Relaxed structures from a DFT study of the etch step *Ga + *NH2 + HCl(g) → *Ga-Cl + NH3(g) (HCl turning NH2 into NH3; once the site has reacted with 1 HCl) on GaN(10-10), with one NH2 on each top Ga and one H on each top N

They can include metastable forms, forms that only their symmetry keeps from distorting, and reference structures, such as a clean host or a free molecule. Many lattices were held, and may come from another functional. Learned potentials proposed many of the starting structures, and made any amorphous part.

A slab (1 Cl, 48 Ga, 37 H and 60 N atoms), relaxed in r2SCAN+rVV10 with the first 72 atoms held:
146
Lattice="10.8451 0 0 -4.9375 9.0948 0 0 0 27.5" pbc="T T F"
H 2.153 0.94 6
H 4.947 2.454 6.001
H 7.739 3.969 6
H -0.313 5.485 6.001
H 2.476 7.003 6
H 5.271 8.517 6.001
H 4.32 0.944 6.148
H 7.113 2.458 6.148
H -0.94 3.975 6.149
H 1.854 5.49 6.149
H 4.644 7.007 6.148
H -3.407 8.523 6.148
N 1.445 0.383 6.471
N 4.237 1.899 6.471
N 7.03 3.414 6.471
N -1.023 4.93 6.472
N 1.769 6.446 6.472
N 4.561 7.962 6.471
H 8.385 1.216 7.479
H 0.332 2.733 7.479
H 3.125 4.248 7.479
H 5.918 5.764 7.479
H -2.135 7.279 7.479
H 0.656 8.796 7.479
Ga 1.394 0.711 8.309
Ga 4.186 2.227 8.309
Ga 6.979 3.743 8.309
Ga -1.074 5.258 8.309
Ga 1.718 6.775 8.31
Ga 4.51 8.29 8.309
N 8.537 0.934 8.448
N 0.484 2.45 8.448
N 3.276 3.966 8.448
N 6.068 5.481 8.448
N -1.985 6.997 8.448
N 0.807 8.513 8.448
Ga 6.809 0.778 9.312
N 3.084 0.95 9.274
Ga -1.244 2.294 9.312
N 5.876 2.466 9.274
Ga 1.548 3.81 9.312
N 8.668 3.982 9.274
Ga 4.341 5.326 9.312
N 0.615 5.498 9.275
Ga -3.712 6.841 9.312
N 3.407 7.013 9.274
Ga -0.92 8.357 9.312
N 6.199 8.529 9.274
N 7.122 0.198 11.127
Ga 2.79 1.514 11.105
N -0.93 1.714 11.127
Ga 5.582 3.03 11.106
N 1.862 3.23 11.127
Ga 8.374 4.546 11.106
N 4.654 4.745 11.127
Ga 0.321 6.062 11.106
N -3.399 6.261 11.127
Ga 3.113 7.577 11.106
N -0.607 7.777 11.128
Ga 5.905 9.093 11.105
Ga 5.421 0.001 12.048
N 1.697 0.198 12.031
Ga 8.213 1.517 12.047
N 4.489 1.714 12.031
Ga 0.16 3.033 12.048
N 7.282 3.229 12.032
Ga 2.952 4.549 12.048
N -0.771 4.745 12.031
Ga 5.745 6.064 12.048
N 2.021 6.261 12.031
Ga -2.309 7.58 12.048
N 4.813 7.777 12.031
Ga 4.198 2.28 13.849
Ga 1.397 0.752 13.867
N 8.508 0.944 13.874
N 0.465 2.47 13.88
Ga 6.964 3.795 13.86
N 3.266 3.995 13.872
Ga -1.082 5.316 13.859
N 6.062 5.52 13.905
Ga 1.717 6.838 13.86
N -2.009 7.026 13.9
Ga 4.503 8.325 13.857
N 0.764 8.535 13.904
Ga 6.809 0.756 14.816
N 3.116 0.958 14.761
Ga 9.594 2.276 14.782
N 5.885 2.476 14.793
Ga 1.552 3.82 14.775
N 8.667 3.987 14.756
Ga 4.352 5.313 14.817
N 0.622 5.527 14.762
N 3.411 7.023 14.798
N 6.206 8.511 14.773
Ga -3.676 6.813 14.876
Ga -0.927 8.319 14.874
Ga 10.722 0.013 16.548
Ga 2.85 1.682 16.518
N 7.09 0.194 16.648
N 9.857 1.702 16.607
Ga 5.575 3.063 16.619
N 1.875 3.298 16.597
Ga 8.379 4.5 16.59
N 4.653 4.762 16.641
Ga 0.327 6.046 16.597
Ga 3.092 7.6 16.625
N -3.345 6.252 16.764
N -0.682 7.737 16.765
H -2.795 8.621 16.895
N 1.654 0.358 17.223
N -0.717 4.622 17.377
N 4.5 1.699 17.498
Ga 0.197 2.945 17.541
N 7.287 3.194 17.492
N 2.024 6.254 17.505
N 4.827 7.737 17.505
Ga 8.2 1.488 17.618
Ga 2.969 4.548 17.626
Ga 0.478 9.064 17.641
Ga 5.764 6.012 17.664
Ga -2.069 7.021 18.066
H 1.665 0.303 18.246
H 4.289 2.1 18.425
H 7.109 3.625 18.414
H -0.848 4.943 18.374
H 1.795 6.608 18.441
H 4.637 8.106 18.445
N 0.565 2.542 19.337
N 3.289 3.853 19.343
N 6.108 5.211 19.326
N 8.546 0.857 19.363
N 0.857 8.47 19.39
N -1.155 6.148 19.482
H 2.434 3.352 19.615
H 5.371 4.575 19.618
H 9.466 1.179 19.658
H 0.669 1.584 19.654
H -0.32 6.711 19.675
H 1.808 8.71 19.666
Cl -3.385 8.14 19.81
H 7.902 1.25 20.045
H -0.01 3.041 20.008
H 3.422 4.577 20.045
H 6.296 5.86 20.081
H 0.236 8.839 20.105
H -1.734 6.189 20.314

A slab (2 Cl, 48 Ga, 35 H and 59 N atoms), relaxed in r2SCAN+rVV10 with the first 72 atoms held:
144
Lattice="10.8451 0 0 -4.9375 9.0948 0 0 0 27.5" pbc="T T F"
H 2.153 0.94 6
H 4.947 2.454 6.001
H 7.739 3.969 6
H -0.313 5.485 6.001
H 2.476 7.003 6
H 5.271 8.517 6.001
H 4.32 0.944 6.148
H 7.113 2.458 6.148
H -0.94 3.975 6.149
H 1.854 5.49 6.149
H 4.644 7.007 6.148
H -3.407 8.523 6.148
N 1.445 0.383 6.471
N 4.237 1.899 6.471
N 7.03 3.414 6.471
N -1.023 4.93 6.472
N 1.769 6.446 6.472
N 4.561 7.962 6.471
H 8.385 1.216 7.479
H 0.332 2.733 7.479
H 3.125 4.248 7.479
H 5.918 5.764 7.479
H -2.135 7.279 7.479
H 0.656 8.796 7.479
Ga 1.394 0.711 8.309
Ga 4.186 2.227 8.309
Ga 6.979 3.743 8.309
Ga -1.074 5.258 8.309
Ga 1.718 6.775 8.31
Ga 4.51 8.29 8.309
N 8.537 0.934 8.448
N 0.484 2.45 8.448
N 3.276 3.966 8.448
N 6.068 5.481 8.448
N -1.985 6.997 8.448
N 0.807 8.513 8.448
Ga 6.809 0.778 9.312
N 3.084 0.95 9.274
Ga -1.244 2.294 9.312
N 5.876 2.466 9.274
Ga 1.548 3.81 9.312
N 8.668 3.982 9.274
Ga 4.341 5.326 9.312
N 0.615 5.498 9.275
Ga -3.712 6.841 9.312
N 3.407 7.013 9.274
Ga -0.92 8.357 9.312
N 6.199 8.529 9.274
N 7.122 0.198 11.127
Ga 2.79 1.514 11.105
N -0.93 1.714 11.127
Ga 5.582 3.03 11.106
N 1.862 3.23 11.127
Ga 8.374 4.546 11.106
N 4.654 4.745 11.127
Ga 0.321 6.062 11.106
N -3.399 6.261 11.127
Ga 3.113 7.577 11.106
N -0.607 7.777 11.128
Ga 5.905 9.093 11.105
Ga 5.421 0.001 12.048
N 1.697 0.198 12.031
Ga 8.213 1.517 12.047
N 4.489 1.714 12.031
Ga 0.16 3.033 12.048
N 7.282 3.229 12.032
Ga 2.952 4.549 12.048
N -0.771 4.745 12.031
Ga 5.745 6.064 12.048
N 2.021 6.261 12.031
Ga -2.309 7.58 12.048
N 4.813 7.777 12.031
Ga 1.39 0.765 13.867
N 8.521 0.956 13.876
Ga 4.199 2.281 13.862
N 0.466 2.473 13.879
Ga 6.967 3.791 13.865
N 3.26 3.984 13.878
Ga -1.08 5.309 13.862
N 6.048 5.51 13.884
Ga 1.718 6.827 13.861
N -2.007 7.025 13.883
Ga 4.494 8.33 13.854
N 0.782 8.54 13.886
Ga 6.821 0.765 14.816
N 3.09 0.949 14.803
Ga -1.24 2.286 14.801
N 5.885 2.478 14.807
Ga 1.558 3.793 14.803
N 8.671 3.987 14.775
Ga 4.352 5.298 14.824
N 0.627 5.5 14.764
Ga -3.696 6.813 14.824
N 3.417 7.013 14.783
Ga -0.911 8.326 14.826
N 6.212 8.531 14.791
Ga 10.643 0.001 16.538
N 7.14 0.208 16.626
N -0.937 1.741 16.634
Ga 2.914 1.668 16.561
N 1.875 3.243 16.641
Ga 8.366 4.52 16.606
N 4.65 4.744 16.65
Ga 0.342 6.054 16.59
N 7.448 6.245 16.649
Ga 3.077 7.582 16.609
Ga 5.595 3.061 16.653
N -0.601 7.767 16.652
N -0.749 4.708 17.449
N 4.552 1.672 17.504
N 7.304 3.204 17.526
N 2.027 6.232 17.478
N 4.799 7.73 17.489
Ga 0.195 3.013 17.647
Ga 5.754 6.021 17.647
Ga 0.545 9.041 17.644
Ga 8.227 1.485 17.655
Ga 2.971 4.547 17.673
Ga -2.12 7.233 17.69
Cl 1.635 0.231 17.963
H -0.914 5.083 18.4
H 1.76 6.633 18.398
H 4.581 8.133 18.417
H 4.311 1.838 18.507
H 7.129 3.605 18.46
N 8.695 0.807 19.335
N 1.032 8.276 19.277
N 6.129 5.417 19.377
N -1.802 6.607 19.392
N 0.294 2.592 19.458
N 3.338 4.263 19.467
H 1.979 8.544 19.536
H 9.556 1.29 19.628
H 5.275 4.938 19.694
H 1.176 2.197 19.786
H 3.348 3.298 19.808
H -2.611 6.135 19.788
H 0.1 3.394 20.049
H 6.257 6.184 20.034
H -1.483 7.323 20.04
H 0.42 8.603 20.024
H 8.008 1.005 20.059
H 2.702 4.774 20.071
Cl 3.496 1.064 20.368

A slab (2 Cl, 48 Ga, 35 H and 59 N atoms), relaxed in r2SCAN+rVV10 with the first 72 atoms held:
144
Lattice="10.8451 0 0 -4.9375 9.0948 0 0 0 27.5" pbc="T T F"
H 2.153 0.94 6
H 4.947 2.454 6.001
H 7.739 3.969 6
H -0.313 5.485 6.001
H 2.476 7.003 6
H 5.271 8.517 6.001
H 4.32 0.944 6.148
H 7.113 2.458 6.148
H -0.94 3.975 6.149
H 1.854 5.49 6.149
H 4.644 7.007 6.148
H -3.407 8.523 6.148
N 1.445 0.383 6.471
N 4.237 1.899 6.471
N 7.03 3.414 6.471
N -1.023 4.93 6.472
N 1.769 6.446 6.472
N 4.561 7.962 6.471
H 8.385 1.216 7.479
H 0.332 2.733 7.479
H 3.125 4.248 7.479
H 5.918 5.764 7.479
H -2.135 7.279 7.479
H 0.656 8.796 7.479
Ga 1.394 0.711 8.309
Ga 4.186 2.227 8.309
Ga 6.979 3.743 8.309
Ga -1.074 5.258 8.309
Ga 1.718 6.775 8.31
Ga 4.51 8.29 8.309
N 8.537 0.934 8.448
N 0.484 2.45 8.448
N 3.276 3.966 8.448
N 6.068 5.481 8.448
N -1.985 6.997 8.448
N 0.807 8.513 8.448
Ga 6.809 0.778 9.312
N 3.084 0.95 9.274
Ga -1.244 2.294 9.312
N 5.876 2.466 9.274
Ga 1.548 3.81 9.312
N 8.668 3.982 9.274
Ga 4.341 5.326 9.312
N 0.615 5.498 9.275
Ga -3.712 6.841 9.312
N 3.407 7.013 9.274
Ga -0.92 8.357 9.312
N 6.199 8.529 9.274
N 7.122 0.198 11.127
Ga 2.79 1.514 11.105
N -0.93 1.714 11.127
Ga 5.582 3.03 11.106
N 1.862 3.23 11.127
Ga 8.374 4.546 11.106
N 4.654 4.745 11.127
Ga 0.321 6.062 11.106
N -3.399 6.261 11.127
Ga 3.113 7.577 11.106
N -0.607 7.777 11.128
Ga 5.905 9.093 11.105
Ga 5.421 0.001 12.048
N 1.697 0.198 12.031
Ga 8.213 1.517 12.047
N 4.489 1.714 12.031
Ga 0.16 3.033 12.048
N 7.282 3.229 12.032
Ga 2.952 4.549 12.048
N -0.771 4.745 12.031
Ga 5.745 6.064 12.048
N 2.021 6.261 12.031
Ga -2.309 7.58 12.048
N 4.813 7.777 12.031
Ga 1.391 0.767 13.866
N 8.52 0.956 13.877
Ga 4.2 2.282 13.862
N 0.466 2.474 13.879
Ga 6.967 3.791 13.866
N 3.259 3.984 13.879
Ga -1.079 5.309 13.863
N 6.047 5.509 13.883
Ga 1.718 6.827 13.86
N -2.008 7.024 13.881
Ga 4.494 8.329 13.853
N 0.782 8.54 13.883
Ga 6.819 0.765 14.817
N 3.091 0.952 14.805
Ga -1.24 2.285 14.8
N 5.885 2.479 14.81
Ga 1.558 3.792 14.804
N 8.672 3.988 14.778
Ga 4.352 5.297 14.826
N 0.627 5.5 14.77
Ga -3.698 6.813 14.819
N 3.416 7.013 14.78
Ga -0.912 8.328 14.818
N -4.63 8.532 14.785
Ga 5.701 9.094 16.532
N 7.122 0.204 16.627
N -0.94 1.742 16.631
Ga 2.914 1.675 16.564
N 1.869 3.249 16.647
Ga 8.359 4.511 16.609
N 4.652 4.737 16.649
Ga 0.345 6.056 16.592
N 7.445 6.237 16.642
Ga 3.081 7.588 16.606
N -0.608 7.76 16.639
Ga 5.601 3.057 16.66
N 4.55 1.674 17.513
N 7.315 3.187 17.536
N -0.758 4.722 17.459
N 2.03 6.24 17.478
N 4.805 7.717 17.473
Ga 5.752 6.018 17.648
Ga 0.521 9.032 17.637
Ga 8.226 1.458 17.66
Ga 0.182 3.01 17.651
Ga 2.972 4.55 17.673
Ga -2.135 7.238 17.67
Cl 1.63 0.241 17.957
H -0.899 5.062 18.419
H 1.858 6.663 18.406
H 4.585 8.178 18.385
H 4.299 1.843 18.514
H 7.132 3.599 18.465
N 8.746 0.661 19.259
N 0.977 8.288 19.3
N 6.169 5.377 19.356
N -1.8 6.77 19.429
N 0.231 2.646 19.474
N 3.345 4.291 19.468
H 0.248 7.62 19.557
H 5.315 4.909 19.69
H 9.386 1.259 19.784
H 1.066 2.166 19.812
H 3.309 3.334 19.832
H -2.51 6.138 19.792
H 8.003 0.308 19.852
H 0.155 3.493 20.03
H 6.337 6.126 20.023
H -1.765 7.59 20.038
H 0.877 9 20.025
H 2.755 4.855 20.072
Cl 3.432 1.139 20.386

A slab (2 Cl, 48 Ga, 35 H and 59 N atoms), relaxed in r2SCAN+rVV10 with the first 72 atoms held:
144
Lattice="10.8451 0 0 -4.9375 9.0948 0 0 0 27.5" pbc="T T F"
H 2.153 0.94 6
H 4.947 2.454 6.001
H 7.739 3.969 6
H -0.313 5.485 6.001
H 2.476 7.002 6
H 5.27 8.517 6.001
H 4.32 0.944 6.148
H 7.113 2.458 6.148
H -0.94 3.975 6.149
H 1.854 5.49 6.149
H 4.644 7.007 6.148
H -3.407 8.523 6.148
N 1.445 0.383 6.471
N 4.237 1.899 6.471
N 7.03 3.414 6.471
N -1.023 4.93 6.472
N 1.769 6.446 6.472
N 4.561 7.962 6.471
H 8.385 1.216 7.479
H 0.332 2.733 7.479
H 3.125 4.248 7.479
H 5.918 5.764 7.479
H -2.136 7.279 7.479
H 0.656 8.796 7.479
Ga 1.394 0.711 8.309
Ga 4.186 2.227 8.309
Ga 6.978 3.742 8.309
Ga -1.074 5.258 8.31
Ga 1.718 6.775 8.31
Ga 4.51 8.29 8.309
N 8.537 0.934 8.448
N 0.484 2.45 8.448
N 3.276 3.966 8.448
N 6.068 5.481 8.448
N -1.985 6.997 8.448
N 0.807 8.513 8.448
Ga 6.809 0.778 9.312
N 3.084 0.95 9.274
Ga -1.244 2.294 9.312
N 5.876 2.466 9.274
Ga 1.548 3.81 9.312
N 8.668 3.982 9.274
Ga 4.341 5.326 9.312
N 0.615 5.498 9.275
Ga -3.712 6.842 9.312
N 3.407 7.013 9.274
Ga -0.92 8.357 9.312
N 6.199 8.529 9.274
N 7.122 0.198 11.128
Ga 2.79 1.514 11.105
N -0.93 1.714 11.127
Ga 5.582 3.03 11.106
N 1.862 3.23 11.127
Ga 8.374 4.546 11.106
N 4.654 4.746 11.127
Ga 0.321 6.062 11.106
N -3.399 6.261 11.127
Ga 3.113 7.577 11.106
N -0.607 7.777 11.128
Ga 5.905 9.093 11.105
Ga 5.421 0.001 12.048
N 1.697 0.198 12.031
Ga 8.213 1.517 12.047
N 4.49 1.714 12.031
Ga 0.16 3.033 12.048
N 7.282 3.229 12.032
Ga 2.952 4.549 12.048
N -0.771 4.745 12.031
Ga 5.744 6.064 12.048
N 2.021 6.261 12.031
Ga -2.309 7.58 12.048
N 4.813 7.777 12.031
Ga 1.39 0.766 13.866
N 8.518 0.951 13.878
Ga 4.198 2.282 13.854
N 0.461 2.471 13.879
Ga 6.972 3.792 13.861
N 3.254 3.984 13.876
Ga -1.075 5.311 13.861
N 6.048 5.511 13.886
Ga 1.721 6.83 13.865
N -2.009 7.024 13.883
Ga 4.495 8.328 13.863
N 0.782 8.538 13.884
Ga 6.822 0.75 14.824
N 3.095 0.95 14.791
Ga 9.602 2.276 14.804
N 5.89 2.468 14.784
Ga 1.547 3.797 14.8
N 8.678 3.986 14.765
Ga 4.344 5.304 14.816
N 0.629 5.508 14.774
Ga -3.697 6.817 14.826
N 3.413 7.021 14.807
Ga -0.91 8.324 14.824
N -4.628 8.536 14.802
Ga 2.9 1.685 16.537
N 7.125 0.197 16.649
N 9.894 1.71 16.641
Ga 5.6 3.062 16.611
N 1.839 3.247 16.633
Ga 8.37 4.528 16.59
N 4.636 4.734 16.626
Ga 0.35 6.054 16.604
N -0.597 7.764 16.65
Ga 5.714 9.077 16.561
N 7.448 6.251 16.651
Ga 3.083 7.581 16.653
N -0.751 4.709 17.445
N 4.539 1.698 17.489
N 7.305 3.211 17.478
N 2.033 6.224 17.526
N 4.816 7.705 17.503
Ga 0.154 2.997 17.646
Ga 5.755 5.985 17.641
Ga 0.516 9.06 17.647
Ga 8.204 1.499 17.671
Ga 2.974 4.513 17.654
Ga -2.122 7.233 17.691
Cl 1.706 0.27 17.967
H 4.316 2.102 18.416
H 7.121 3.646 18.401
H -0.975 5.058 18.396
H 1.791 6.591 18.46
H 4.808 7.997 18.506
N 3.289 3.745 19.331
N 6.131 5.183 19.286
N -1.766 6.608 19.387
N 0.818 8.417 19.376
N 8.234 1.047 19.468
N 0.453 2.687 19.457
H 5.41 4.513 19.54
H 2.41 3.297 19.627
H 1.682 8.879 19.694
H 9.032 0.508 19.814
H 0.304 1.733 19.787
H -0.952 7.049 19.808
H -0.116 3.288 20.047
H 6.154 5.886 20.025
H -2.552 6.674 20.027
H 0.103 8.724 20.033
H 8.156 1.863 20.067
H 3.51 4.424 20.055
Cl 5.879 8.272 20.371

A slab (2 Cl, 48 Ga, 35 H and 59 N atoms), relaxed in r2SCAN+rVV10 with the first 72 atoms held:
144
Lattice="10.8451 0 0 -4.9375 9.0948 0 0 0 27.5" pbc="T T F"
H 2.153 0.94 6
H 4.947 2.454 6.001
H 7.739 3.969 6
H -0.313 5.485 6.001
H 2.476 7.003 6
H 5.271 8.517 6.001
H 4.32 0.944 6.148
H 7.113 2.458 6.148
H -0.94 3.975 6.149
H 1.854 5.49 6.149
H 4.644 7.007 6.148
H -3.407 8.523 6.148
N 1.445 0.383 6.471
N 4.237 1.899 6.471
N 7.03 3.414 6.471
N -1.023 4.93 6.472
N 1.769 6.446 6.472
N 4.561 7.962 6.471
H 8.385 1.216 7.479
H 0.332 2.733 7.479
H 3.125 4.248 7.479
H 5.918 5.764 7.479
H -2.135 7.279 7.479
H 0.656 8.796 7.479
Ga 1.394 0.711 8.309
Ga 4.186 2.227 8.309
Ga 6.979 3.743 8.309
Ga -1.074 5.258 8.309
Ga 1.718 6.775 8.31
Ga 4.51 8.29 8.309
N 8.537 0.934 8.448
N 0.484 2.45 8.448
N 3.276 3.966 8.448
N 6.068 5.481 8.448
N -1.985 6.997 8.448
N 0.807 8.513 8.448
Ga 6.809 0.778 9.312
N 3.084 0.95 9.274
Ga -1.244 2.294 9.312
N 5.876 2.466 9.274
Ga 1.548 3.81 9.312
N 8.668 3.982 9.274
Ga 4.341 5.326 9.312
N 0.615 5.498 9.275
Ga -3.712 6.841 9.312
N 3.407 7.013 9.274
Ga -0.92 8.357 9.312
N 6.199 8.529 9.274
N 7.122 0.198 11.127
Ga 2.79 1.514 11.105
N -0.93 1.714 11.127
Ga 5.582 3.03 11.106
N 1.862 3.23 11.127
Ga 8.374 4.546 11.106
N 4.654 4.745 11.127
Ga 0.321 6.062 11.106
N -3.399 6.261 11.127
Ga 3.113 7.577 11.106
N -0.607 7.777 11.128
Ga 5.905 9.093 11.105
Ga 5.421 0.001 12.048
N 1.697 0.198 12.031
Ga 8.213 1.517 12.047
N 4.489 1.714 12.031
Ga 0.16 3.033 12.048
N 7.282 3.229 12.032
Ga 2.952 4.549 12.048
N -0.771 4.745 12.031
Ga 5.745 6.064 12.048
N 2.021 6.261 12.031
Ga -2.309 7.58 12.048
N 4.813 7.777 12.031
Ga 4.195 2.285 13.849
Ga 1.385 0.769 13.866
N 8.528 0.965 13.89
N 0.462 2.474 13.893
Ga 6.962 3.797 13.853
N 3.251 3.983 13.887
Ga -1.074 5.302 13.862
N 6.037 5.514 13.884
Ga 1.722 6.821 13.863
N -2.012 7.018 13.876
Ga 4.495 8.337 13.857
N 0.789 8.535 13.874
Ga 6.816 0.767 14.806
N 3.096 0.942 14.778
Ga -1.229 2.286 14.845
N 5.883 2.481 14.78
Ga 1.561 3.779 14.845
N 8.669 3.978 14.754
Ga 4.337 5.295 14.85
N 0.635 5.488 14.769
Ga 7.137 6.824 14.808
N 3.421 7.021 14.782
Ga -0.906 8.32 14.799
N -4.64 8.55 14.819
Ga 2.921 1.694 16.518
Ga 10.64 0.047 16.569
N 7.123 0.198 16.615
Ga 5.558 3.085 16.608
Ga 8.338 4.508 16.561
Ga 0.374 6.028 16.592
N 7.439 6.238 16.62
Ga 3.089 7.589 16.601
N -0.571 7.733 16.601
N -0.94 1.778 16.729
N 1.856 3.224 16.691
N 4.616 4.76 16.673
N -0.818 4.732 17.435
N 4.555 1.652 17.454
N 7.271 3.213 17.485
N 2.065 6.258 17.494
N 4.806 7.754 17.509
Ga 5.752 6.027 17.601
Ga -2.096 7.203 17.613
Ga 0.515 9.036 17.589
Ga 8.182 1.494 17.652
Cl 1.754 0.161 17.91
Ga 0.24 3.109 17.875
Ga 2.878 4.485 17.934
H 4.338 2.114 18.375
H 7.083 3.586 18.422
H -1.044 5.07 18.379
H 1.786 6.655 18.398
H 4.603 8.098 18.454
N 1.245 4.284 19.2
N 3.963 3.649 19.274
N 6.235 5.523 19.347
N 0.712 8.315 19.329
N 8.06 0.836 19.412
H 4.897 4.045 19.397
N -1.789 6.712 19.392
H 0.757 5.129 19.484
H 7.211 5.691 19.574
H -0.84 7.016 19.63
H 1.665 8.527 19.635
Cl 0.064 1.736 19.803
H 7.248 1.253 19.863
H 8.861 1.124 19.964
H 1.397 3.753 20.05
H 0.109 8.789 19.999
H 5.671 5.906 20.099
H -2.409 7.175 20.051
H 3.518 3.661 20.185
